Simulation summary

Compound  Symmetry  Functional  Result
ZrGeSi2O8  P3m1  DFT-PBE  conduction-band effective mass 0.72 mₑ
SiGe  P6_3/mmc, no. 194  optB86b-vdW  near-Fermi-level density of states (DOS, window half-width ≈ 0.2 eV) 0.455 states/eV per atom